Mn2AuZn (P4/mmm); WC (remark: not the ground state); density of states within about 0.2 eV of the Fermi level: 0.565 states/eV per atom; mean Fermi velocity: 4.709 10⁵ m/s; spin polarisation near the Fermi level: -41.83 %; largest spin moment on one atom: 3.753 μB
CdZn2SeTe2 (Cm), +2.4% biaxial strain in the (010) plane; vdW-DF2 (remark: doubtful: the gap is so narrow that the bands may be inverted); electron effective mass: 0.05 m_e